At the DFT-r2SCAN level, Mo at the (10-13)[1-210] symmetric tilt grain boundary in hcp Ru (most stable site, one solute atom per 0.67 nm²) shows a shortest Mo-Ru distance from the solute of 2.72 Å, a q_Bader of the Mo solute of 0.84 e and a Voronoi volume V_V of solute Mo of 14.8 Å^3.